DFT results

Crystal  Symmetry  Case  Theory  Remark  γ_surf [J m-2]  expt.
MgLaPd2Al  No. 129  (100) facet, 10.7 Å thick  r²SCAN+rVV10  -  1.25  -
Au2Ga5  C2/c  (001) surface, 12.3 Å film  r²SCAN  -  0.51  -
AlB2-type TaB2  -  (10-11) facet, 8.3 Å thick  HISS  doubtful: it includes the strain energy of another functional's geometry  1.73  -
TaMo2Si6  No. 12  (110) facet, 8.5 Å thick  HSE  doubtful: it includes the strain energy of another functional's geometry  2.43  -
SrCa2Ir  No. 63  (001) facet, 18.4 Å thick  r²SCAN+SOC  doubtful: it includes the strain energy of another functional's geometry  0.49  -
Rb2PdI6  I4/m  (101) surface, 19.0 Å film  BLYP  doubtful: it includes the strain energy of another functional's geometry  0.01  -
RbLi2F3  No. 139  (100) facet, 7.7 Å thick  PET-MAD-S 1.6 (machine-learned potential)  -  0.51  -
CoPdNi5  No. 160  (11-20) facet, 5.0 Å thick  EAM (force field)  -  1.93  -
HfNbCoSi2  No. 12  (010) facet, 7.6 Å thick  HSE  doubtful: it includes the strain energy of another functional's geometry  2.70  -
ScAgTe2  P-421m  (001) surface, 4.6 Å film  r²SCAN  -  0.17  -
TiPdNiAu  I-4m2  (100) surface, 9.6 Å film  HSE  doubtful: it includes the strain energy of another functional's geometry  2.04  -
Al  P4132  (001) surface, 10.4 Å film  DFT-LDA  doubtful: it includes the strain energy of another functional's geometry  1.03  Al (Fm-3m): mean surface energy 0.98 J/m² (crystal-vapor)